First-principles data

[r2SCAN on HSE06 geometries] tetragonal rutile SnO2, In_Sn-F_O pair, charge +1, spin 1/2, about Cs symmetry, nucleus: Sn with 6 O at 2.04 to 2.09 Å, 4.79 Å from the atom with the most spin, mean of 2 alike (remark: the isotropic part lacks core polarization): isotropic ¹¹⁹Sn hyperfine coupling constant A_iso = 28.6 MHz, ¹¹⁹Sn dipolar hyperfine coupling T (A∥ = a_iso + 2T) = -0.47 MHz